First-principles data

With r2SCAN meta-GGA, we obtain for ZrZnPN [R-3m] a quadrupole coupling size (N) of 0.577 MHz and a highest NQR line (N) of 0.433 MHz.